Calculated properties

## supported Sn_4 cluster on Mo(110) with a half-monolayer (2×1) adlayer of O in 3-fold hollows, most stable cluster geometry obtained, surface reaction not included
GGA-PBEsol results
remark: the same calculation in r2SCAN+rVV10 missed its lab check; a larger cell may hold a lower, longer shape; the program warned about an electronic state
E_bind per atom, free-atom reference (positive = stable): 3.60 eV

## low-density a-InGaZnO4 (ρ = 5.53 g/cm³), O atom (neighbours Ga at 1.79 Å (which has 4 O), Zn at 2.02 Å (4 O), In at 2.10 Å (6 O)), defect-free, melt-quenched sample 8, broadened by 1 eV, energy scale aligned to the experimental peak of ZnO
r2SCAN with a full core hole results
remark: not checked against measurements; a learned potential made the glass
peak absorption cross section at the oxygen K edge (1st peak out of 3): 1.11 Mb
maximum cross-section σ_max of O K-edge absorption peak 2 of 3: 0.78 Mb
σ_abs at the 3rd of 3 O K-edge peaks: 0.38 Mb

## ZrCp(NMe2)3 adsorbed on bare GaN(10-10), coverage 0.55 per nm², intact
r2SCAN+rVV10 results
remark: partly dissociated, with a bond stretched by over 18%
surface distortion energy: 0.92 eV
adsorbate distortion energy: 3.59 eV
interaction energy between the deformed adsorbate and the deformed surface: -8.36 eV
nonlocal vdW term of the adsorption energy: -1.07 eV

## a-HfO2 with OH coverage of 6.7 nm⁻², I atom (bonded to Si; accepting an H bond from O; one of 3 alike) of intact adsorbed SiI4, adsorbed at an areal density of 0.84/nm²
r2SCAN on r2SCAN+rVV10 geometries results
remark: one small patch, and a learned potential made the glass; at best metastable, as a reacted form is lower
Bader atomic charge q(I) in the electronic ground state: -0.50 e
atoms-in-molecules (AIM) charge on I with the core vacancy present and its charge counted: 0.08 e
change in adsorbate Bader electron population from the ground state to the core-hole state (overestimates electron transfer): 0.15
initial-state ΔBE(I 3d5/2) range across like atoms (max − min): 0.14 eV